With r2SCAN+U, we obtain for Sr$_2$FeZrO$_6$ [P4/mmm] a ⟨q$_{Bader}$⟩(Sr) of 1.64 e, a ⟨q$_{Bader}$⟩(Fe) of 1.96 e, a ⟨q$_{Bader}$⟩(Zr) of 2.65 e and a ⟨q$_{Bader}$⟩(O) of -1.31 e.
With r2SCAN+rVV10, we obtain for Hg3Se2Br2 [C2/m] a bulk modulus of 26 GPa.
Calculations on Ti$_3$NbMn$_8$ [P3m1] with r²SCAN yield an electronic density of states at the Fermi level N(E$_F$) of 0.52 per eV per atom.
With r²SCAN, we obtain for LaRh3Bi2 [P21/m] an electronic density of states at the Fermi level N(E$_F$) of 0.58 per eV per atom.
With r2SCAN+rVV10, we obtain for C$_{14}$H$_{10}$Br$_2$CuN$_4$ [P2$_1$/c] a calculated direct band gap of 1.23 eV.
With r²SCAN, we obtain for Y$_3$AlN [Pm$\bar{3}$m] a shear modulus of 71.9 GPa, a tensile modulus of 172 GPa, a Poisson ratio (ν) of 0.19, a density of 4.71 g cm⁻³, a bulk modulus of 93.3 GPa and an elastic anisotropy index Aᵁ of 0.00.
With r2SCAN+U, we obtain for Tutton salt Rb$_2$Mn(SO$_4$)$_2$·6H$_2$O a magnetization of 0.17 T.
Calculations on Fr$_2$FeS$_2$ [Ibam] with r2SCAN+rVV10 yield a conduction-band density-of-states effective mass of 0.83 m_e, an electron effective density of states (Nc) at 300 K of 1.9e+19 cm⁻³, an energy of the next same-spin conduction band above the lowest conduction band of 0.24 eV, an energy separation to the opposite-spin conduction band minimum of 0.35 eV, a m$_h$ of 13 m_e and a hole density-of-states effective mass of 8.2 m_e.